Computed values

## rhombohedral Pd [No. 166]
r2SCAN results
calculated band-gap energy: 0.00 eV
experimental value: Pd (phase not stated): band gap = 0 eV (a metal, no gap)

## hexagonal Y3Se [No. 187]
r2SCAN+rVV10 results
V_zz(Se): 5.57 ×10²¹ V/m²
EFG asymmetry parameter η at the Se site: 0.00